DFT results

RPBE gives interstitial B at the coincidence interface of tetragonal MoSi2(110) with Ti-terminated TiN(111) (one solute atom per 0.71 nm², matched at 4:9 surface cells, rotated by 0.1°, TiN strained by 0.9% and 0.6%) (remark: the same calculation in r2SCAN missed its lab check; an idealized interface, with no sites tried inside the TiN; the conductor would break within itself first) a Rice-Wang change in the work of separation per solute atom (negative if embrittling) (solute on the MoSi2 fracture surface) of 0.00 eV.
HSE06-D3(BJ)//r2SCAN+rVV10 gives the reaction [C2H3O2]* + Ru(EtCp)(dmpd) → dmpd* + [C2H3O2]Ru(EtCp) (Ru(EtCp)(dmpd) = (2,4-dimethylpentadienyl)(ethylcyclopentadienyl)ruthenium) at a full inhibitor layer of acetic acid (bound by AcOH + OH* → C2H3O2* + H2O; 3.4 per nm²), less one molecule per cell, on amorphous SiO2 with 4.1 OH/nm² (simulation cell cross-section 1.45 nm²) (remark: not checked against measurements; one patch of a glass that a learned potential made; the slab has a lower form) a reaction energy (from the separated reactants to the separated products) of 2.00 eV.
r2SCAN with spin–orbit coupling gives CdAuCa [Pnma] (geometry optimized at the r²SCAN level, axis convention b < a < c) a ballistic conductance per area (across the (111) plane) of 0.448 ×10¹⁵ S/m².
r²SCAN gives the (0001) I1 intrinsic stacking fault in Si [P63/mmc] (repeat distance 48 Å) (remark: not checked against measurements; a shift away from the gap comes only from the repetition) a calculated band gap narrowing of -0.014 eV, a valence band edge relative to the perfect crystal's of -0.013 eV and a conduction band edge relative to the perfect crystal's of 0.000 eV.